Compound, Symmetry, Functional, Result
PbDy2O2, I4/mmm, r2SCAN meta-GGA, "frequency of the highest optical mode at q = 0 neglecting LO–TO splitting 563 cm⁻¹; dS/dΩ of the strongest Raman line within 700–1400 cm⁻¹ 0.0 10⁻⁹ per cm and steradian; total Raman dS/dΩ (non-LO modes, 700–1400 cm⁻¹) 0.0 10⁻⁹ per cm and steradian"
CoU, "I2₁3, No. 199", r2SCAN meta-GGA, frequency of the highest optical mode at q = 0 neglecting LO–TO splitting 231 cm⁻¹; lowest optical phonon frequency 38 cm⁻¹; root mean square phonon frequency ω_rms 145.3 cm⁻¹
VTiC₂, "R3̄m, No. 166", r2SCAN meta-GGA, frequency of the highest optical mode at q = 0 neglecting LO–TO splitting 747 cm⁻¹
DyICl₂, "C2/m, No. 12", r2SCAN+rVV10, "frequency of the highest optical mode at q = 0 neglecting LO–TO splitting 257 cm⁻¹; phonon frequency ω of the strongest Raman-active mode with 120 < ω < 400 cm⁻¹ 142 cm⁻¹; dS/dΩ of the strongest Raman line within 120–400 cm⁻¹ 136.9 10⁻⁹ per cm and steradian; Raman area ratio A_peak/A_total (strongest peak within 120–400 cm⁻¹ over full spectrum) 31 %; total Raman dS/dΩ (non-LO modes, 120–400 cm⁻¹) 273.5 10⁻⁹ per cm and steradian"
ZnSiF₆, "R3̄, No. 148", r2SCAN meta-GGA, frequency of the highest optical mode at q = 0 neglecting LO–TO splitting 708 cm⁻¹; relative contribution of the strongest band to the total infrared intensity 47 %; integrated intensity of the strongest infrared band 1332 km/mol per formula unit; total IR intensity per unit volume 32.08 km/mol per Å³; position of the strongest IR band 700 cm⁻¹
Cs2LiIr(CN)6, Fm-3m, r2SCAN meta-GGA, frequency of the highest optical mode at q = 0 neglecting LO–TO splitting 2242 cm⁻¹
alpha-ZrSi, Pnma, r2SCAN meta-GGA, frequency of the highest optical mode at q = 0 neglecting LO–TO splitting 396 cm⁻¹
VSBr, "I4̄m2, No. 119", r2SCAN meta-GGA, frequency of the highest optical mode at q = 0 neglecting LO–TO splitting 421 cm⁻¹; relative contribution of the strongest band to the total infrared intensity 22 %; integrated intensity of the strongest infrared band 50 km/mol per formula unit; total IR intensity per unit volume 3.46 km/mol per Å³
Ga₇Cu₅Ca, "Imm2, No. 44", r2SCAN meta-GGA, frequency of the highest optical mode at q = 0 neglecting LO–TO splitting 249 cm⁻¹; lowest optical phonon frequency 66 cm⁻¹; frequency of Ca vibrating in phase with its periodic images 201.8 cm⁻¹
Cu₄CaAs₂, "R3̄m, No. 166", r2SCAN meta-GGA, frequency of the highest optical mode at q = 0 neglecting LO–TO splitting 210 cm⁻¹; lowest optical phonon frequency 69 cm⁻¹; frequency of Ca vibrating in phase with its periodic images 165.1 cm⁻¹
CoTe, "P6₃/mmc, No. 194", r2SCAN meta-GGA, frequency of the highest optical mode at q = 0 neglecting LO–TO splitting 189 cm⁻¹; lowest optical phonon frequency 124 cm⁻¹; root mean square phonon frequency ω_rms 131.9 cm⁻¹
MgZn2-type Ru₂Y, -, r2SCAN meta-GGA, frequency of the highest optical mode at q = 0 neglecting LO–TO splitting 251 cm⁻¹; lowest optical phonon frequency -5 cm⁻¹
juangodoyite Na₂CuC₂O₆, "P2₁/c, No. 14", r2SCAN+U, frequency of the highest optical mode at q = 0 neglecting LO–TO splitting 1552 cm⁻¹; relative contribution of the strongest band to the total infrared intensity 33 %; integrated intensity of the strongest infrared band 2087 km/mol per formula unit; total IR intensity per unit volume 49.94 km/mol per Å³; position of the strongest IR band 1352 cm⁻¹
Pt₂SrAs₂, "P2₁/c, No. 14", r2SCAN meta-GGA, frequency of the highest optical mode at q = 0 neglecting LO–TO splitting 225 cm⁻¹; lowest optical phonon frequency 35 cm⁻¹; frequency of Sr vibrating in phase with its periodic images 117 cm⁻¹
GaBe₂Ti₂, "P4/mbm, No. 127", r2SCAN meta-GGA, frequency of the highest optical mode at q = 0 neglecting LO–TO splitting 640 cm⁻¹; lowest optical phonon frequency 138 cm⁻¹; root mean square phonon frequency ω_rms 370 cm⁻¹
K4CuTeO6, P-1, r2SCAN+U, frequency of the highest optical mode at q = 0 neglecting LO–TO splitting 636 cm⁻¹; relative contribution of the strongest band to the total infrared intensity 15 %; integrated intensity of the strongest infrared band 760 km/mol per formula unit; total IR intensity per unit volume 28.69 km/mol per Å³
huntite-type CeFe₃B₄O₁₂, -, r2SCAN+U, frequency of the highest optical mode at q = 0 neglecting LO–TO splitting 1301 cm⁻¹; relative contribution of the strongest band to the total infrared intensity 28 %; integrated intensity of the strongest infrared band 6443 km/mol per formula unit; total IR intensity per unit volume 112.07 km/mol per Å³; position of the strongest IR band 1193 cm⁻¹
Sc3TaN4, Pm-3m, r2SCAN meta-GGA, frequency of the highest optical mode at q = 0 neglecting LO–TO splitting 549 cm⁻¹; lowest optical phonon frequency 190 cm⁻¹; root mean square phonon frequency ω_rms 394 cm⁻¹
CoK₆S₄, "P6₃mc, No. 186", r2SCAN meta-GGA, frequency of the highest optical mode at q = 0 neglecting LO–TO splitting 265 cm⁻¹; relative contribution of the strongest band to the total infrared intensity 28 %; integrated intensity of the strongest infrared band 569 km/mol per formula unit; total IR intensity per unit volume 6.39 km/mol per Å³; position of the strongest IR band 187 cm⁻¹
V₂BiYO₈, "I4̄m2, No. 119", r2SCAN meta-GGA, "frequency of the highest optical mode at q = 0 neglecting LO–TO splitting 893 cm⁻¹; phonon frequency ω of the strongest Raman-active mode with 120 < ω < 400 cm⁻¹ 367 cm⁻¹; dS/dΩ of the strongest Raman line within 120–400 cm⁻¹ 564.6 10⁻⁹ per cm and steradian; Raman area ratio A_peak/A_total (strongest peak within 120–400 cm⁻¹ over full spectrum) 28 %; total Raman dS/dΩ (non-LO modes, 120–400 cm⁻¹) 851.7 10⁻⁹ per cm and steradian"
cordylite-(Ce) NaBaCe₂C₄O₁₂F, -, r2SCAN+U, frequency of the highest optical mode at q = 0 neglecting LO–TO splitting 1491 cm⁻¹; relative contribution of the strongest band to the total infrared intensity 55 %; integrated intensity of the strongest infrared band 8570 km/mol per formula unit; total IR intensity per unit volume 60.20 km/mol per Å³; position of the strongest IR band 1413 cm⁻¹
Al₃Mg₂B₁₀, "P6/mmm, No. 191", r2SCAN meta-GGA, frequency of the highest optical mode at q = 0 neglecting LO–TO splitting 964 cm⁻¹; lowest optical phonon frequency 75 cm⁻¹; root mean square phonon frequency ω_rms 544 cm⁻¹
Ti₄Fe₃CaO₁₂, "Im3̄, No. 204", r2SCAN+U, frequency of the highest optical mode at q = 0 neglecting LO–TO splitting 748 cm⁻¹
BaSb₃, "C2/m, No. 12", r2SCAN meta-GGA, frequency of the highest optical mode at q = 0 neglecting LO–TO splitting 166 cm⁻¹; lowest optical phonon frequency 34 cm⁻¹; frequency of Ba vibrating in phase with its periodic images 78.6 cm⁻¹
TlDyCl4, C2/c, r2SCAN+rVV10, "frequency of the highest optical mode at q = 0 neglecting LO–TO splitting 283 cm⁻¹; dS/dΩ of the strongest Raman line within 120–400 cm⁻¹ 98.4 10⁻⁹ per cm and steradian; Raman area ratio A_peak/A_total (strongest peak within 120–400 cm⁻¹ over full spectrum) 17 %; total Raman dS/dΩ (non-LO modes, 120–400 cm⁻¹) 298.9 10⁻⁹ per cm and steradian"
Ga₅Ni₂Y, "Immm, No. 71", r2SCAN meta-GGA, frequency of the highest optical mode at q = 0 neglecting LO–TO splitting 315 cm⁻¹; lowest optical phonon frequency 54 cm⁻¹; frequency of Y vibrating in phase with its periodic images 97.8 cm⁻¹
SnTi₃O₈, "P2, No. 3", r2SCAN meta-GGA, "frequency of the highest optical mode at q = 0 neglecting LO–TO splitting 805 cm⁻¹; dS/dΩ of the strongest Raman line within 120–400 cm⁻¹ 828.2 10⁻⁹ per cm and steradian; Raman area ratio A_peak/A_total (strongest peak within 120–400 cm⁻¹ over full spectrum) 11 %; total Raman dS/dΩ (non-LO modes, 120–400 cm⁻¹) 2934.4 10⁻⁹ per cm and steradian"
Fe₂BaO₄, "Cmc2₁, No. 36", r2SCAN+U, frequency of the highest optical mode at q = 0 neglecting LO–TO splitting 777 cm⁻¹; relative contribution of the strongest band to the total infrared intensity 22 %; integrated intensity of the strongest infrared band 1005 km/mol per formula unit; total IR intensity per unit volume 41.17 km/mol per Å³; position of the strongest IR band 609 cm⁻¹
ZrLu₂O₅, "C2/c, No. 15", r2SCAN meta-GGA, "frequency of the highest optical mode at q = 0 neglecting LO–TO splitting 707 cm⁻¹; phonon frequency ω of the strongest Raman-active mode with 120 < ω < 400 cm⁻¹ 394 cm⁻¹; dS/dΩ of the strongest Raman line within 120–400 cm⁻¹ 27.7 10⁻⁹ per cm and steradian; Raman area ratio A_peak/A_total (strongest peak within 120–400 cm⁻¹ over full spectrum) 8 %; total Raman dS/dΩ (non-LO modes, 120–400 cm⁻¹) 94.8 10⁻⁹ per cm and steradian"
ilmenite-type MnZnO₃, -, r2SCAN meta-GGA, frequency of the highest optical mode at q = 0 neglecting LO–TO splitting 688 cm⁻¹; relative contribution of the strongest band to the total infrared intensity 65 %; integrated intensity of the strongest infrared band 2961 km/mol per formula unit; total IR intensity per unit volume 93.00 km/mol per Å³; position of the strongest IR band 481 cm⁻¹
AlCr₂B₂ MAB phase, -, r2SCAN meta-GGA, frequency of the highest optical mode at q = 0 neglecting LO–TO splitting 880 cm⁻¹; lowest optical phonon frequency 274 cm⁻¹; root mean square phonon frequency ω_rms 457 cm⁻¹
Ti₂ZrCaO₇, "P1̄, No. 2", r2SCAN meta-GGA, "frequency of the highest optical mode at q = 0 neglecting LO–TO splitting 832 cm⁻¹; phonon frequency ω of the strongest Raman-active mode with 120 < ω < 400 cm⁻¹ 176 cm⁻¹; dS/dΩ of the strongest Raman line within 120–400 cm⁻¹ 164.6 10⁻⁹ per cm and steradian; Raman area ratio A_peak/A_total (strongest peak within 120–400 cm⁻¹ over full spectrum) 7 %; total Raman dS/dΩ (non-LO modes, 120–400 cm⁻¹) 1320.0 10⁻⁹ per cm and steradian"